## Au6GaAlF12 in R-3m, at 10 GPa
MACE-MPA-0 (machine-learned potential) results
atomic volume: 13.0 Å^3/atom

## ordered Cd0.75Zn0.25S in P-43m, #215
Stillinger-Weber (force field) results
atomic volume: 23.5 Å^3/atom